Simulation summary

Q: What does r²SCAN give for an O atom (bonded to 3 In at 2.00 to 2.10 Å) in amorphous InGaZnO4 quenched at 270 K/ps (defect-free quenched configuration #3) (remark: such values missed their lab check; a learned potential made the glass)?
A: The oxygen-17 quadrupolar coupling C_Q is 6.13 MHz and the EFG tensor asymmetry is 0.45.